{"compound": "wurtzite aluminum nitride", "space_group": "P63mc, No. 186", "system": "C on the N site, charge +1, spin 1, about C1 symmetry, nucleus: Al with 3 N at 1.86 to 1.89 Å and 1 C at 1.97 Å, 1.97 Å from the atom with the most spin", "method": "PBEsol on HSE06 geometries", "remark": "the sign means little, as η is near 1", "²⁷Al quadrupolar coupling constant [MHz]": -2.67}
{"compound": "theta-alumina", "space_group": "C2/m, No. 12", "system": "aluminum–oxygen divacancy (V_Al–V_O), charge -2, spin 1/2, on the Al site with 4 O at a mean 1.77 Å and the O site with 3 Al at a mean 1.83 Å, about Cs symmetry, nucleus: Al with 6 O at 1.81 to 2.08 Å, part of the defect, 7.49 Å from the atom with the most spin", "method": "PBEsol on HSE06 geometries", "²⁷Al quadrupolar coupling constant [MHz]": -11.6, "spin density integrated over the atom's Voronoi cell [electrons]": 0.000}